Calculated properties

According to DFT-HSE06, K₂PbCuCl₆ in P2₁/c has a calculated energy band gap of 1.6 eV.
At the HSE06+D3 level, BiSeBr in Pnma shows a calculated energy band gap of 2.1 eV. Experiment gives it an optical gap of 1.54 eV (light polarised E perpendicular to c).
At the DFT-r2SCAN level, trigonal KLiSO₄ shows a calculated energy band gap of 6.1 eV.
According to an optimally tuned hybrid with spin-orbit coupling, Mg₃TeSe₂ in Imm2 has a calculated energy band gap of 3.9 eV.